TaPt3(010) (space group Pmmn), TaPt-terminated, with 2 Pt beneath | r²SCAN | workfunction: 4.2 eV
BaSi4O9 (space group P-6c2), As on the Si site, site 6k at 0.45 0.03 0.25 | r2SCAN with HSE06 band edges | emission linewidth at room temperature for electron capture by the 0 charge state: 0.93 eV
Sc3SnB(111) (space group Pm-3m), B-terminated, with Sc3Sn beneath | r²SCAN | workfunction: 4.8 eV
α-PbO (space group P4/nmm), Tl on Pb's site | r2SCAN+rVV10 with HSE06 band edges (remark: further charges may be stable) | (-/0) level relative to the valence band maximum: 0.48 eV | (-/0) level's depth below the conduction band minimum: 1.42 eV
Nb3Te4 (space group P63/m), single copper impurity atom | r2SCAN+rVV10 (remark: it replaces Nb; with a chemical potential of -0.65 eV for the replaced atom) | enthalpy of solution from the pure element: 0.79 eV
Ca2Co12P7 (space group P-6), (11-20) surface, ending in CoP over P | r²SCAN | workfunction: 4.6 eV
orthorhombic Sr2Si(101), Sr-terminated, with Si beneath | r²SCAN | workfunction: 2.5 eV
RbZn4(BO3)3 (space group P2/c), neutral Rb vacancy defect, Rb-rich | r²SCAN | formation energy: 5.1 eV